Computed values

We ran DFT (r2SCAN) on a random alloy of Ag1.125Cu1.875PS4 (Pmn21) and found that its average nearest-neighbor distance d(Ag–S) is 2.52 Å and its average nearest-neighbor distance d(Cu–S) is 2.31 Å. We ran DFT (r2SCAN) on a (10-11) slab of hcp Er (outermost layer Er, subsurface Er) (remark: 4f moments left out) and found that its atom-projected moment m of the Er atoms closest to the surface is 0.29 Bohr magnetons. When a (101) slab of Cd2Si2As3P (C2) (outermost layer As, subsurface Cd2Si2AsP, from the bulk band edges) is calculated with hybrid DFT (HSE06), the valence band maximum below the vacuum level is 5.53 eV. We ran PBE0 on a defect pair of Si at the Ga position and the Zn vacancy in InGaZnO4 (P2/m) (ordered alloy) and found that its association energy (positive = bound) for (Si_Ga–V_Zn) (q = -1) formed from Si_Ga (q = +1) + V_Zn (q = -2) is 0.93 eV. We ran DFT (r2SCAN) on YZr4N4 (I4/m) and found that its volume is 14.0 Å3/atom. We ran r2SCAN with HSE06 band edges on Pm at the Ca position in CaIn2S4 (Cccm) (remark: further charges may be stable) and found that its number of unpaired electrons outside 4f shells in charge state +1 is 0.00 and its number of unpaired electrons outside 4f shells in charge state 0 is 1. We ran hybrid DFT (HSE06) on a (101) slab of KAlTe2 (I4/mcm) (outermost layer Te, subsurface KAl, from the bulk band edges) and found that its valence band maximum below the vacuum level is 5.31 eV. We ran DFT (r2SCAN) on a dilute Sr impurity in hexagonal MoP (remark: it replaces Mo) and found that its enthalpy of solution at saturation is 4.63 eV and its change in volume on solute incorporation is 17.3 Å³ per solute atom.